Calculated properties

Formula & Symmetry & Case & Theory & Remark & Result \\
\hline
pristine palladium (111) substrate & - & Si atom (in Cl3Si; bonded to 3 Cl, and to 3 Pd of the surface) of reacted SiCl4 (split into Cl3Si (on Pd) and Cl (on Pd)), adsorbed at a surface density of 0.95 × 10¹⁴ per cm² & r2SCAN on r2SCAN+rVV10 geometries & other products may be lower & ground-state Bader charge of Si 2.18 e; final-state partial charge on Si from Bader analysis, including the charge of the core hole 1.36 e; Bader electrons gained by the adsorbate upon core-hole creation (overestimates the charge transfer) 1.18 \\
amorphous In-Ga-Zn oxide (In:Ga:Zn = 2:1:1) & - & O atom (bonded to 1 In, 1 Ga and 2 Zn; to 1 In, 1 Ga and 1 Zn without the defect; 3.56 Å from the defect) at interstitial H (charge -1; as H on metal; nearest metals Ga at 1.6 Å, In at 2.6 Å, Ga at 2.7 Å, Zn at 2.7 Å and Ga at 2.8 Å) & r2SCAN & such values missed their lab check; a learned potential made the glass; usually not the lowest form at this charge & ¹⁷O QCC (C_Q) -2.17 MHz; electric-field-gradient (EFG) asymmetry η 0.36 \\
bixbyite In$_2$O$_3$ & - & Ti-for-In substitution neighboring a Si-for-In substitution (TiIn–SiIn), charge +2, on the In site with 6 O at 2.13 to 2.23 Å, atom: O with 1 Si at 1.69 Å and 2 In at 2.33 to 2.47 Å, 1.7 Å from the defect & HSE06 ΔSCF on r2SCAN geometries & such values missed their lab check & O 1s XPS chemical shift relative to the defect-free host 1.14 eV \\
TiTaN$_2$ & I4$_1$/amd & migration of the H interstitial, maximum-energy saddle along the 3D diffusion path, nearest neighbours of H are 1 Ti, 1 Ta and 2 N & r2SCAN & the real crystal is probably full of vacancies, unlike this ideal one & nearest H–Ti separation 1.60 angstrom; nearest H–Ta separation 1.67 angstrom; nearest H–N separation 1.82 angstrom; separation of the hydrogen atom from the closest ideal H-neighboring titanium lattice site 1.42 angstrom; H hop length 2.18 angstrom \\
a single Ta adatom on Cu(100) under 3% of biaxial tension & - & - & r2SCAN+rVV10 & the adatom is metastable, as it's lower once it enters or rearranges the surface; functionals disagree on its spin & energy change on swapping places with a surface atom -1.483 eV \\
zinc-blende CdTe & F-43m & F on Te's site, charge -1 & r2SCAN & - & Cd Bader charge averaged over 2 atoms located 2.4 Å from the center of the defect 0.79 e; Cd Bader charge averaged over 2 atoms located 2.6 Å from the center of the defect 0.42 e; Te Bader charge averaged over 4 atoms located 4.2 Å from the center of the defect -0.60 e; Te Bader charge averaged over 2 atoms located 4.3 Å from the center of the defect -0.60 e; Te Bader charge averaged over 2 atoms located 4.5 Å from the center of the defect -0.60 e; Cd Bader charge averaged over 2 atoms located 4.9 Å from the center of the defect 0.59 e \\
HfO$_2$ in the orthorhombic Pbcn structure with 3.12% Si and 3.12% Ce substitution on the cation sublattice & - & zero stress, one Hf$_{30}$SiCeO$_{64}$ special quasirandom structure (SQS) & r2SCAN+rVV10 & - & effective coordination of O atoms 2.9; mean bond length at O sites 2.069 angstrom \\
amorphous oxide with a metal composition of In:Ga:Zn = 3:1:1 & - & In atom (bonded to 6 O; 2.70 Å from the defect) at an O vacancy with one H 2.2 Å away (charge -1; as H on metal; the missing O was bonded to 4 In; the metals nearest to the vacant site are In at 1.8 Å, In at 2.0 Å, In at 2.4 Å, In at 2.6 Å and In at 3.7 Å) & HSE06 on r2SCAN geometries & such values missed their lab check, which had only other elements; a learned potential made the glass; it may ionize in a larger cell; metals trap two of the electrons, and in HSE06 such forms are almost never as stable as charge +1 & ¹¹⁵In nuclear quadrupole coupling constant (C_Q) 198 MHz \\
hydrolysis by water of the Si-Si bond of SiH$_3$-SiH$_3$ in aqueous solution (cluster model of silicon) & - & 4 additional explicit water molecules, pure water, associative mechanism & r2SCAN-D4/SMD//B3LYP-D4 & this method missed its lab check & Gibbs free energy of the reactant complex relative to the separated reactants at 25 °C 22.5 kJ/mol; Gibbs free energy at 25 °C of adduct intermediate Int1 referenced to the infinitely separated reactants 104.3 kJ/mol; G$_{rel}$ of the second TS (Si–Si bond rupture, 25 °C, zero at the isolated reactants) 120.4 kJ/mol; ΔG of the second intermediate vs. separated reactants (bond broken, new group bound to the center, 25 °C) 98.2 kJ/mol; G(TS3, 2 H transfers) − ΣG(isolated reactants) at 25 °C 98.1 kJ/mol; product-complex free energy at 25 °C, referenced to the free reactants -47.4 kJ/mol \\
HCOOH on N(CH$_3$)$_2$/Mo(110) at a precoverage of 4.5 N(CH$_3$)$_2$/nm² & - & simulation cell of 1.12 nm² in the surface plane & rev-vdW-DF2 & the layer rearranges into a higher form than its reference, and a lower one may exist & nearest-neighbour O_ads–Mo_surf distance 2.14 angstrom; nearest-neighbour C_ads–Mo_surf distance 2.17 angstrom; longest O-C bond length in the adsorbate 1.47 angstrom; d_C–H of the adsorbed species 1.10 angstrom; d_O–H of the adsorbed species 0.98 angstrom \\
reaction HfCp2Cl* → HfCpCl* + (Cp)* on Si-terminated HfSi(210) (axes b < c < a) & - & - & optB88-vdW//rev-vdW-DF2 & the same calculation in rev-vdW-DF2 missed its lab check & intrinsic activation energy of the surface step, from the adsorbed reactant 0.32 eV \\
the gas-phase protolysis Ni(CH2CHCH2)Cp + (CH3)2NNH2 → Ni(CH3N(CH3)NH)Cp + CH3CHCH2 & - & - & PBE0-D3(BJ)//ωB97X-D3(BJ) & the same calculation in ωB97M-V missed its lab check on transition metals' reaction enthalpies & molar reaction enthalpy Δ$_r$H at T = 298 K 17.6 kJ/mol \\
α-cristobalite SiO2(101) with 4.9 single silanols per nm² & - & band of the C-H stretch of CH bonded to two C and Ir (4 modes per cell) at the reacting site after the step O-H* + Ir(MeCp)(chd) → O-Ir(chd)* + MeCpH (chd = 1,3-cyclohexadiene), 1.6 nm² cell & PBEsol & such values missed their lab check in r2SCAN+rVV10; the product may have lower forms & intensity-weighted ⟨ν̃_harm⟩ 3073 cm⁻¹ \\
clean AlN(10$\bar{1}$0) & - & F atom (in C5H2F5O2; bonded to C, and to Al of the surface) of reacted hexafluoroacetylacetone (enol) (split into C5H2F5O2 (on Al and N) and F (on Al)), adsorbed at a surface density of 1.08 × 10¹⁴ per cm² & r2SCAN+rVV10 & other products may be lower & F–C bond length 1.48 angstrom; length of the F-Al bond to the substrate 2.06 angstrom; height along the surface normal, measured from the adsorbate-free slab's topmost heavy atom 1.7 angstrom \\
PtAl$_2$ & Fm$\bar{3}$m & O interstitial ($\mathrm{O_{i}}$), displacing one Pt atom from its lattice site & PBEsol + defect scattering theory & not checked against measurements; less reliable, as a host atom has left its site; another form has nearly the same energy & residual resistivity increase per at.% of defects, dilute limit 17.1 μΩ cm per at.% \\
monoclinic HfO2 & P21/c & Si on Hf's site next to Zr on Hf's site, charge +1, spin 1/2, about C1 symmetry, nucleus: Hf with 7 O at 2.02 to 2.27 Å, 2.15 Å from the atom with the most spin & r2SCAN on HSE06 geometries & - & spin density integrated over the atom's Voronoi cell -0.003 electrons \\
pristine cobalt (0001) substrate & - & surface Co atom (bonded to 9 Co, and to Cl and W of the adsorbate; 0.1 Å above the adsorbate-free surface's top heavy atom; one of 2 alike) beside reacted WOCl4 (split into Cl3OW (on Co) and Cl (on Co)), adsorbed at a surface density of 1.19 × 10¹⁴ per cm² & PBEsol ΔSCF on r2SCAN+rVV10 geometries & its lab check passed, but had no case like this; its calibration, in a metal, may not carry over; other products may be lower; about the mean of a spin-split line & binding energy of the Co 2p3/2 photoemission line (zero at the Fermi level, calibrated using one measured line) 778.11 eV \\
reactant complex of the gas-phase oxidative addition RhCp + HBr → RhHCpBr & - & in the S = 1 spin state & ωB97X-D3(BJ) & - & ΔS(298 K, 1 bar) relative to separated reactants -110.6 J/(mol K); Hirshfeld charge of the first reactant fragment -0.16 e; net spin population on the first reactant fragment 1.93 \\
gas-phase ligand exchange between Ru(CH$_3$)F$_4$ and Al(CH$_3$)$_3$ to form Ru(CH$_3$)$_2$F$_3$ and Al(CH$_3$)$_2$F & - & - & ωB97X-D3(BJ) & - & Ru–F bond distance (reacting bond, first reactant) 1.84 angstrom; Mayer bond order (MBO) of the reactive Ru–F bond in the first reactant 0.87; Hirshfeld atomic charge on ruthenium in reactant 1 0.89 e; reacting Al-C bond distance in reactant 2 1.96 angstrom; Mayer bond order of the second reactant's reacting aluminum–carbon bond 1.05; net atomic charge of Al in the second reactant from Hirshfeld analysis 0.59 e \\
β-Si$_3$N$_4$(0001) with surface densities of 6.0 nm⁻² for NH$_2$ and 6.0 nm⁻² for NH & - & band of the scissor of NH2 bonded to Hf (2 modes per cell) at the reacting site after the step N-Hf(NH2)(NEtMe)2* + NH3 → N-Hf(NH2)2(NEtMe)* + HNEtMe (earlier: Hf(NEtMe)4 binds at N-H and loses NEtMe as HNEtMe, then NH3 replaces the grafted group's NEtMe with NH2, releasing HNEtMe), lateral cell size 1.5 nm² & r2SCAN+rVV10 & not checked against measurements; the product may have lower forms & infrared band strength per cell for out-of-plane polarisation 25 km/mol \\
bare anatase TiO2(101) & - & reaction Ti(CH3COO)4* + 4 H* (on O) → Ti vacancy holding 4 H + Ti(CH3COO)4(g) at a top Ti atom (originally bonded to 5 O), 1.55 nm² cell & r2SCAN+rVV10 & not checked against measurements; a state may be metastable; the last uptake includes an O atom's return to its site & energy cost of releasing the etch product from the surface into the gas phase 3.65 eV \\
amorphous In-Zn-O with In:Zn = 1:2 & - & O atom (neighbours Zn at 1.97 Å (which has 4 O), Zn at 2.03 Å (4 O), In at 2.11 Å (5 O), In at 2.31 Å (6 O); 2.23 Å from the defect) at an O vacancy (charge +2; the missing O was bonded to 2 In and 2 Zn; nearest metals Zn at 1.7 Å, In at 2.2 Å, In at 2.3 Å, Zn at 2.9 Å and Zn at 3.2 Å) & LAK with a full core hole on r2SCAN geometries & such values missed their lab check; a learned potential made the glass & ΔE$_{onset}$ (O K-edge XAS, relative to the same atom without the defect) -0.10 eV; shift of the intensity-weighted mean energy of the O K-edge absorption vs. the same atom with the defect absent -0.17 eV \\
gaseous InF3(py) & - & name: trifluoro(pyridine)indium & G0W0@ωB97X-D3(BJ)//ωB97X-D3(BJ) & - & binding energy of occupied level 1, counted from the highest, with levels of like energy grouped 11.1 eV \\
pristine (110) facet of Ta & - & ordered monolayer of the sulfonic acid C18H38O3S (R-SO3H → RSO3* + ½ H2, R = octadecyl), 2-molecule cell, 3.72 molecules/nm² & rev-vdW-DF2 & this kind of calculation missed its lab check & SAM thickness (uncoated surface's top atom to molecules' top atom, H atoms excluded) 18.4 angstrom \\